{"compound": "cubic PtAl2", "space_group": "#225", "system": "Ga_Al", "method": "PBEsol on r2SCAN geometries", "remark": "not checked against measurements", "Ga impurity formation energy, referenced to bulk Ga and bulk Al [eV]": 0.40}
{"compound": "slab of AlN(0001) passivated with OH on ¾ of its uppermost Al atoms and H2O on the remaining ¼, at an added HCl coverage of 8.0 per nm²", "system": "1.00 nm² cell", "method": "r2SCAN+rVV10", "remark": "a rebuilt layer, which a real surface needn't reach; the polar slab has an unscreened field; the starting surface has a lower form", "q_Cl from Bader charge analysis, averaged over added Cl with 1 Al in the first coordination shell [e]": -0.82, "average Cl-Al distance for added Cl with 1 bonded Al neighbors [Å]": 2.148}
{"compound": "amorphous In2O3", "system": "In atom (bonded to 6 O; 3.30 Å from the defect) at interstitial H (charge -1; as H on metal; nearest metals In at 1.8 Å, In at 2.0 Å, In at 2.9 Å, In at 3.1 Å and In at 3.1 Å)", "method": "LAK on r2SCAN geometries", "remark": "such values missed their lab check, which had only other elements; a learned potential made the glass; usually not the lowest form at this charge; includes a lasting rearrangement of the glass", "nuclear quadrupole interaction constant C_Q(¹¹⁵In) [MHz]": 165}
{"compound": "bare Cu(111) surface", "system": "Si atom (bonded to 3 H and N, and to 2 Cu of the surface) of intact adsorbed SiH3(NMe2), coverage 1.14 per nm²", "method": "PBEsol ΔSCF on r2SCAN+rVV10 geometries", "remark": "its lab check passed, but had no case like this", "Si 2p3/2 core-level binding energy (CLBE, Fermi-level reference, aligned to one measured peak) [eV]": 100.58}
{"compound": "amorphous ternary oxide containing indium and gallium in a mole ratio of 1 to 5", "system": "O atom (bonded to 1 In and 2 Ga; 3.54 Å from the defect) at interstitial H (charge -1; as a hydroxyl; nearest metals Ga at 2.5 Å, Ga at 2.6 Å, Ga at 2.8 Å, Ga at 3.0 Å and Ga at 3.2 Å)", "method": "r2SCAN", "remark": "not checked against measurements; a learned potential made the glass; metals trap two of the electrons, and in HSE06 such forms are almost never as stable as charge +1; includes a lasting rearrangement of the glass; without the cell's charged background, about 0.2 eV higher per unit of positive charge; with the core hole its sign may differ", "initial-state O 1s binding energy relative to the average for oxygen in the defect-free film [eV]": 0.33, "O 1s BE shift (initial state only, same atom, defective minus pristine) [eV]": -0.37}
{"compound": "amorphous ternary oxide containing gallium and zinc in a mole ratio of 2 to 1", "system": "O atom (bonded to 2 Ga and 1 Zn at 1.87 to 1.94 Å), defect-free, quenched sample 7", "method": "LAK on r2SCAN geometries", "remark": "such values missed their lab check; a learned potential made the glass", "¹⁷O C_Q [MHz]": 6.15}
{"compound": "gaseous (CH2SiH2)2", "system": "name: 1,3-disilacyclobutane", "method": "G0W0@ωB97X-D3(BJ)//ωB97X-D3(BJ)", "ionisation energy of occupied level 1, counted from the highest, degenerate levels grouped [eV]": 10.1, "ionisation energy of occupied level 2, counted from the highest, degenerate levels grouped [eV]": 10.8, "ionisation energy of occupied level 3, counted from the highest, degenerate levels grouped [eV]": 11.3, "ionisation energy of occupied level 4, counted from the highest, degenerate levels grouped [eV]": 11.9, "ionisation energy of occupied level 5, counted from the highest, degenerate levels grouped [eV]": 12.4, "ionisation energy of occupied level 6, counted from the highest, degenerate levels grouped [eV]": 14.0}
{"compound": "bare TiN(100)", "system": "C atom (in CH3; bonded to 3 H, and to Ti of the surface) of the adsorbed product of the step InMe3 → InMe2* + Me*, coverage 0.86 per nm²", "method": "PBEsol ΔSCF on r2SCAN+rVV10 geometries", "remark": "its lab check passed, but had no case like this; the product may have lower forms", "C 1s core-level binding energy (CLBE, Fermi-level reference, aligned to one measured peak) [eV]": 282.93}
{"compound": "single SnS2 sheet on a polar monolayer Al2Se3 substrate of the α-In2Se3 structure type", "system": "1×1 on 1×1 cells, the polar layer strained to fit, the polar layer's dipole towards SnS2, which lies on its fourfold side", "method": "optB86b-vdW", "remark": "not checked against measurements; rough, as the gap is nearly or fully closed", "valence band maximum with respect to the top-surface vacuum level [eV]": -5.405, "E_CBM w.r.t. the vacuum above the top surface [eV]": -5.413}
{"compound": "pristine am-Al2O3 surface", "system": "C atom (bonded to H and 2 C; one of 5 alike) of intact adsorbed aniline, coverage 0.90 per nm²", "method": "HSE06 ΔSCF on r2SCAN+rVV10 geometries", "remark": "not checked against measurements; one small patch, and a learned potential made the glass", "C 1s binding energy shift referenced to the C bonded to H and 2 C in gas-phase C6H5NH2, average of 5 such atoms [eV]": 0.95}
{"compound": "fivefold site on the (01-12) surface of GaF3", "system": "reaction Ga* + 3 F* + 3 H(Me2amd)(g) → Ga vacancy + Ga(Me2amd)3(g) + 3 HF(g) (Me2amd = N,N'-dimethylacetamidinate) at a top Ga atom (originally bonded to 5 F), 2.01 nm² cell", "method": "RPBE//r2SCAN+rVV10", "remark": "r2SCAN+rVV10 missed its lab check on which materials etch", "overall reaction energy, normalized per atom removed [eV]": 3.10}
{"compound": "reaction CH3CH2I* → CH2CH2I* + H* on Rh(111) precovered with 1.3 hfac per nm²", "system": "1.57 nm² cell, hfac: hexafluoroacetylacetonate", "method": "r2SCAN+rVV10//rev-vdW-DF2", "remark": "the same calculation in rev-vdW-DF2 missed its lab check on clean surfaces' barriers; the slab's lower magnetic state isn't used; the clean surface's cell may differ in width; further bonds break past the saddle", "transition-state destabilization relative to the clean surface, both energies referenced to the gas (positive = less stable) [eV]": 0.29}